Simulation summary

compound	space group	case	method	core-level binding energy referenced to the VBM [eV]	chemical shift of the core level [eV]	ΔBE (initial-state contribution) [eV]	final-state contribution to the core-level shift [eV]
delafossite CuAlO$_{2}$	R$\bar{3}$m, No. 166	Cu 2p photoelectron line, reference: copper, in space group 225	DFT-r2SCAN	932.39	-0.31	-1.27	0.96